Q: What does r2SCAN+rVV10 give for the Te_S/V_S complex (vacancy on the opposite side of the layer) in free-standing monolayer 2H-MoS2 (remark: such values missed their lab check)?
A: The (+1/0) thermodynamic transition level above the valence band edge is -0.23 eV, the (+1/0) thermodynamic transition level below the conduction band edge is 2.00 eV, the defect level ε(+1/0) with respect to the vacuum level is -6.39 eV, the (0/−1) thermodynamic transition level above the valence band edge is 1.55 eV, the (0/−1) thermodynamic transition level below the conduction band edge is 0.22 eV and the defect level ε(0/-1) with respect to the vacuum level is -4.61 eV.